r²SCAN gives Sc₂RuSnC (space group P4/mmm, tetragonal) a Sc 3d partial density of states at the Fermi level per eV per Sc atom of 0.50, a Ru 4d partial density of states at the Fermi level per eV per Ru atom of 0.89, a Sn 5s partial density of states at the Fermi level per eV per Sn atom of 0.046, a Sn 5p partial density of states at the Fermi level per eV per Sn atom of 0.27 and a C 2p partial density of states at the Fermi level per eV per C atom of 0.23. r2SCAN with spin–orbit coupling gives YAgSeS (space group R-3m, rhombohedral) a spin splitting ΔE_VB of 0.00 meV, a valence-band linear Rashba/Dresselhaus spin-splitting coefficient of 0.00 eV Å, a conduction-band spin splitting of 0.00 meV and a conduction-band spin-splitting coefficient α of 0.00 eV Å. r²SCAN predicts that Mg₂Zr (space group I4/mmm, tetragonal) has a ΔH_f of 0.00 eV/atom. r²SCAN gives Cu₆Au₅Ga (space group Cmmm, orthorhombic) a ΔH_f of -0.06 eV/atom. r²SCAN gives SnB₅O₇F₃ (space group Cmc2₁, orthorhombic) a C11 of 174 GPa, a C12 of 9.5 GPa, a C13 of 29.8 GPa, a C22 of 63.6 GPa, a C23 of 16.2 GPa and a C33 of 59.2 GPa. r2SCAN+U predicts that Sr₄Nb₃MoO₁₂ (space group Im-3m, cubic) has a zz component of the Sr electric-field-gradient tensor in its principal axis system of -0.42 ×10²¹ V/m², an EFG asymmetry parameter η at the Sr site of 0.00, a Sr NQCC (absolute value) of 3.09 MHz, a highest-frequency Sr NQR line of 0.515 MHz, a zz component of the Nb electric-field-gradient tensor in its principal axis system of -4.10 ×10²¹ V/m² and an EFG asymmetry parameter η at the Nb site of 0.00. r2SCAN+U gives Na₄LiFeF₈ (space group Cmmm, orthorhombic) a d_NN(Li–F) of 1.91 angstrom, a d_NN(Fe–F) of 1.94 angstrom and a d_NN(Na–F) of 2.25 angstrom. r²SCAN predicts that Li₂PbCdO₄ (space group I-42m, tetragonal) has a zz component of the Li electric-field-gradient tensor in its principal axis system of 0.24 ×10²¹ V/m², an EFG asymmetry parameter η at the Li site of 0.00, a Li NQCC (absolute value) of 0.230 MHz, a highest-frequency Li NQR line of 0.115 MHz, a zz component of the Pb electric-field-gradient tensor in its principal axis system of 13.4 ×10²¹ V/m² and an EFG asymmetry parameter η at the Pb site of 0.00. r2SCAN+U gives Ni₃OF₅ (space group P1, triclinic) a C11 of 165 GPa, a C12 of 106 GPa, a C13 of 94.3 GPa, a C22 of 178 GPa, a C23 of 81.0 GPa and a C33 of 206 GPa. r²SCAN predicts that SbO2F (space group C2/c) has an O NQCC (absolute value) of 9.01 MHz, a highest-frequency O NQR line of 2.56 MHz, a zz component of the F electric-field-gradient tensor in its principal axis system of 15.9 ×10²¹ V/m² and an EFG asymmetry parameter η at the F site of 0.21. r2SCAN+rVV10 gives BaSnAs₂ (space group I4/mcm, tetragonal) a d_NN(Sn–As) of 2.67 angstrom and a d_NN(Ba–As) of 3.43 angstrom. r²SCAN gives ScTi₅Ir₆ (space group Immm, orthorhombic) a Sc 3d PDOS per atom integrated over occupied states of 2.0, a Sc 3d-band center vs. E_F (occupied states) of -2.68 eV, a Ti 3d PDOS per atom integrated over occupied states of 2.8, a Ti 3d-band center vs. E_F (occupied states) of -2.88 eV, an Ir 5d PDOS per atom integrated over occupied states of 8.0 and an Ir 5d-band center vs. E_F (occupied states) of -3.53 eV. r2SCAN shifted to the HSE06 gap with spin–orbit coupling gives Sr₄BiAsI₂ (space group P2/m, monoclinic) a zero-frequency electronic refractive index of 2.47, a high-frequency dielectric constant of 6.13, a n at 589 nm of 2.80, a Δn (long-wavelength limit) of 0.043, a double refraction for 589 nm light of 0.199 and a direct absorption onset at α = 1 μm⁻¹ of 1.51 eV. r2SCAN+U gives BaInMoF₆ (space group P-3, trigonal) an electron density-of-states effective mass of 1.3 m₀, a CB effective density of states at 300 K of 3.7e+19 per cm³, a separation between the lowest conduction band and the next one of the same spin of 1.45 eV, an effective hole mass of 3.7 m₀, a density of states effective mass of holes of 4.9 m₀ and a hole effective density of states (Nv) at 300 K of 2.7e+20 per cm³. r²SCAN gives MgZr4 (space group I4/m) a R at λ = 450 nm of 54 %, a R at λ = 550 nm of 58 %, a R at λ = 633 nm of 61 % and a R at λ = 650 nm of 62 %. r²SCAN gives CaRuGe (space group P4/nmm) an average Ca Bader charge of 1.35 e, an average Ru Bader charge of -0.69 e and an average Ge Bader charge of -0.65 e.